Simulation summary

RPBE ΔSCF on r2SCAN+rVV10 geometries run on clean NiSi(010) slab (Miller indices referred to the Pnma cell with b shortest), N atom (bonded to 2 C and Ta, and to Si of the surface) of intact adsorbed Ta(NMe2)5, adsorption density 0.44 nm⁻² (remark: its lab check passed, but had no case like this; the thin slab distorts; the surface is metastable, as it has a lower form; at best metastable, as a reacted form is lower) finished: core-level N 1s binding energy (from the Fermi level, calibrated to one measured line) = 399.94 eV
rev-vdW-DF2 run on Rh(acac)(CO)2(ads) → Rh(acac)(CO)(ads) + CO(ads) on Rh(211) at a precoverage of 7.9 O nm⁻², 1.78 nm² cell, acac: acetylacetonate (remark: this method missed its lab check on clean surfaces' barriers) finished: energy of the transition state relative to the gas-phase reactant = -0.69 eV